Simulation summary

According to r2SCAN ΔSCF on HSE06 geometries, an N atom (bonded to 3 Si at 1.73 to 1.79 Å; 2.5 Å from the defect's centre; 3.2 Å into the amorphous Si3N4 from the interface) at interstitial O (charge -2; 2.6 Å into the amorphous Si3N4 from the interface) in a stack of SiO₂-on-Si₃N₄ structure (remark: atoms' shifts narrowly missed their lab check; one small model of the interface) has a N 1s BE shift vs. the same atom without the defect of -2.06 eV.
At the PBEsol ΔSCF on r2SCAN+rVV10 geometries level, an N atom (bonded to H and 2 C; donating an H bond to O) of intact adsorbed pyrrole on hydroxylated (1̄11) surface of monoclinic ZrO₂ with 4.5 bridging OH groups per nm² (coverage 0.75 per nm²) (remark: not checked against measurements) shows a core-level N 1s binding-energy shift (relative to N bonded to H and 2 C in gaseous pyrrole) of -1.44 eV.
At the RPBE ΔSCF on r2SCAN+rVV10 geometries level, an N atom (bonded to C and W, and to 2 Ru of the surface) of intact adsorbed W(NtBu)2(NMe2)2 on bare Ru(0001) (coverage 0.63 per nm²) (remark: not checked against measurements; partly dissociated, with a bond stretched by over 18%; at best metastable, as a reacted form is lower) shows a core-level N 1s binding-energy shift (relative to N bonded to C and W in gaseous W(NtBu)2(NMe2)2, after adding the adsorbate-free surface's work function) of 0.07 eV.
At the PBEsol ΔSCF on r2SCAN+rVV10 geometries level, an N atom (bonded to 2 C and Sn; one of 2 alike) of intact adsorbed Sn(NMe2)4 on bare GaAs(110) (coverage 0.74 per nm²) (remark: not checked against measurements; partly dissociated, with a bond stretched by over 18%) shows a N 1s binding energy shift with respect to N bound to 2 C and one Sn in gas-phase TDMASn of -0.89 eV.
According to HSE06 ΔSCF on r2SCAN+rVV10 geometries, an N atom (bonded to 2 C and Ta, and to Al of the surface) of intact adsorbed Ta(NMe2)5 on amorphous Al2O3 with 7.2 OH per nm² (coverage 0.45 per nm²) (remark: not checked against measurements; one small patch, and a learned potential made the glass; the surface is metastable, as it has a lower form; partly dissociated, with a bond stretched by over 18%; at best metastable, as a reacted form is lower; a bond of the surface opens) has a core-level N 1s binding-energy shift relative to N bonded to 2 C and Ta in gaseous Ta(NMe2)5, a mean over 5 such atoms of 0.27 eV.
At the r2SCAN ΔSCF on r2SCAN+rVV10 geometries level, an N atom (in C6H18N3Zr; bonded to 2 C and Zr, and to Ti of the surface; one of 2 alike) of the adsorbed product of the step Zr(NMe2)4 → Zr(NMe2)3* + NMe2* on bare, unpassivated (100) TiN (coverage 0.86 per nm²) (remark: not checked against measurements; the program warned about the relaxation's electronic state; the product may have lower forms; the hole is probably overscreened in this small cell) shows a N 1s BE shift (adsorbate-free surface WF added, ref. N bonded to 2 C and Zr in TDMAZ gas) of -1.00 eV and a final-state (screening) part of the N 1s shift (relative to N bonded to 2 C and Zr in gaseous Zr(NMe2)4, after adding the adsorbate-free surface's work function) of -1.93 eV.
According to HSE06 ΔSCF on r2SCAN geometries, As on N's site next to B on Ga's site in wurtzite GaN [P63mc] (charge +2, atom: N with 1 B at 1.55 Å, 1 As at 2.10 Å and 2 Ga at 2.11 to 2.12 Å, 1.6 Å from the defect) (remark: such values missed their lab check) has a N 1s core-electron binding energy shift (ΔCEBE) relative to the pristine lattice of 1.86 eV.
According to r2SCAN ΔSCF on r2SCAN+rVV10 geometries, an N atom (bonded to 2 C and Hf; N-C 1.45 Å, N-Hf 2.01 Å; one of 2 alike) of intact adsorbed Hf(NEtMe)4 on InGaZnO₄ (amorphous, 6.9 surface OH per nm²) (coverage 0.43 per nm²) (remark: not checked against measurements; one small patch, and a learned potential made the glass; the surface is metastable, as it has a lower form; at best metastable, as a reacted form is lower) has an E_B(N 1s) − E_B(N 1s of N bonded to 2 C and one Hf in gaseous TEMAH) of -0.20 eV, a nitrogen 1s chemical shift (initial-state part only) vs. N bonded to 2 C and Hf in gas-phase tetrakis(ethylmethylamino)hafnium of 0.61 eV and a contribution of final-state effects to the N 1s XPS shift relative to nitrogen bonded to 2 C and Hf in gaseous tetrakis(ethylmethylamido)hafnium of -0.81 eV.
At the PBEsol ΔSCF on HSE06 geometries level, an N atom (bonded to 3 Si at 1.71 to 1.77 Å; 3.6 Å from the defect's centre; 5.3 Å into the amorphous Si3N4 from the interface at the N face (000-1) of GaN) at an N vacancy (charge +1; 3.7 Å into the amorphous Si3N4 from the interface at the Ga face (0001) of GaN) in a stack of GaN/Si₃N₄ heterostructure formed on the polar surfaces of GaN (remark: atoms' shifts narrowly missed their lab check; one small model of the interface; includes a wider rearrangement of the stack; a lower structure may be missing) shows a N 1s BE shift vs. the same atom without the defect of 0.06 eV, a N 1s core-level shift in the initial-state approximation, with respect to the same atom in the absence of the defect of 0.01 eV and a final-state term of ΔE_B(N 1s) relative to the same atom in the defect-free model of 0.05 eV.
At the HSE06 ΔSCF on r2SCAN geometries level, a B–Mg defect pair (B_{N}–Mg_{B}) in h-boron nitride (at the measured lattice, charge +3, atom: N with 4 B at 1.55 to 1.57 Å, 1.6 Å from the defect) (remark: such values missed their lab check) shows a N 1s core-electron binding energy shift (ΔCEBE) relative to the pristine lattice of 4.40 eV.
At the HSE06 ΔSCF on r2SCAN+rVV10 geometries level, an N atom (bonded to 2 C, and to Hf of the surface) of intact adsorbed pyridine on HfO₂(1̄11) (monoclinic, hydroxylated, 2.3 terminal OH + 2.3 bridging OH + 2.3 H₂O per nm²) (coverage 0.76 per nm²) (remark: not checked against measurements) shows a core-level N 1s binding-energy shift relative to N bonded to 2 C in gaseous pyridine of 0.37 eV.
At the HSE06 ΔSCF level, an N atom (bonded to 3 Si at 1.69 to 1.78 Å; 0.0 Å from the defect's centre; 0.2 Å into the Si0.75Ge0.25 from the interface) at an N dangling bond (backed by two Si) (charge +1; 0.2 Å into the Si0.75Ge0.25 from the interface) in a stack of nitrided SiO₂/Si₀.₇₅Ge₀.₂₅(110) (strained to Si) (remark: atoms' shifts narrowly missed their lab check; one small model of the interface; the defect has rebonded away from its first site) shows a N 1s BE shift vs. the same atom without the defect of 0.70 eV.
At the HSE06 ΔSCF level, an N atom (bonded to 1 Si at 1.71 Å and 3 Ga at 2.00 to 2.13 Å; bonded to the added Si; 1.5 Å into the GaN from the interface at the Ga face (0001) of GaN) at a Ga dangling bond (backed by three N) with Si in place of the Ga (charge +2; 1.4 Å into the GaN from the interface at the Ga face (0001) of GaN) in a stack of Al₂SiO₅/GaN(0001) interface (remark: atoms' shifts narrowly missed their lab check; one small model of the interface) shows a N 1s BE shift vs. the same atom without the defect of 1.96 eV.
At the PBEsol ΔSCF on r2SCAN+rVV10 geometries level, an N atom (in C6H14NSi; bonded to 2 C and Si) of reacted SiH3(NiPr2) (split into C6H14NSi (on Pt) and 3 × H (on Pt)) on clean Pt(111) (coverage 0.94 per nm²) (remark: not checked against measurements; other products may be lower) shows a N 1s CLS (reference: N bonded to 2 C and Si in SiH₃(NiPr₂) gas, WF of the adsorbate-free surface added) of -0.03 eV.
According to r2SCAN ΔSCF on r2SCAN+rVV10 geometries, an N atom (bonded to 2 C and Zr, and to Ge of the surface; one of 2 alike) of intact adsorbed ZrCp(NMe2)3 on clean Ge(100)-p(2×2) with buckled dimers (coverage 0.78 per nm²) (remark: not checked against measurements) has a ΔE_B(N 1s) referenced to the mean of 3 N atoms bonded to 2 C and Zr in gas-phase CpZr(NMe2)3 of 1.36 eV, an initial-state part of the N 1s shift (relative to N bonded to 2 C and Zr in gaseous ZrCp(NMe2)3, a mean over 3 such atoms) of 3.23 eV and a final-state (screening) part of the N 1s shift (relative to N bonded to 2 C and Zr in gaseous ZrCp(NMe2)3, a mean over 3 such atoms) of -1.87 eV.
At the PBEsol ΔSCF on r2SCAN+rVV10 geometries level, an N atom (in C6H18N3Ti; bonded to 2 C and Ti, and to Si of the surface) of the adsorbed product of the step Ti(NMe2)4 → Ti(NMe2)3* + NMe2* on clean Si(100)-p(2×2) with buckled dimers (coverage 0.85 per nm²) (remark: not checked against measurements; the product may have lower forms) shows a N 1s photoemission binding-energy shift ΔE_b from the N site bonded to 2 C and Ti in an isolated TDMAT molecule of 1.64 eV.